Simulation summary

r²SCAN gives a (110) slab of Pt3AuZn2 in #123 (film thickness 10.1 Å) (remark: doubtful) a DOS near EF (about ±0.2 eV) of 0.304 states/eV per atom.
r²SCAN predicts that a (010) slab of Sc2ZrCoCu2Al3 in #38 (film thickness 5.7 Å) has an electron work function of 3.20 eV.
HSE gives RbLiSnBr6 in P312 a V/N of 36.4 Å³/atom.
r2SCAN+SOC gives Pd3PtCu4 in Im-3m (remark: doubtful: the average over energy may be far from the value at the Fermi level itself, and can even change the other way) a DOS near EF (about ±0.4 eV) of 1.008 states/eV per atom.